Simulation summary

* HfSiO4 in I4_1/amd, Cu dopant on a Si site (CuSi): DFT (r2SCAN) copper Bader net charge at a total defect charge of +1 1.48 e, copper Bader net charge at a total defect charge of -1 1.41 e, copper Bader net charge at a total defect charge of -2 1.20 e, copper Bader net charge at a total defect charge of -3 0.79 e
* (001) surface of CuCl2, top Cu atom (originally bonded to 4 Cl) carrying 1 CH3COO (the surface has 1 Cl fewer), 1.67 nm² surface cell: r2SCAN+rVV10 (remark: a lower magnetic state may exist) Bader partial charge on the copper atom 1.07 e, Σq_Bader over the ligands -0.59 e, Δz of the Cu atom (positive outward) 0.38 angstrom, shortest copper–surface bond length 2.28 angstrom, residual coordination number of the Cu atom to the surface 3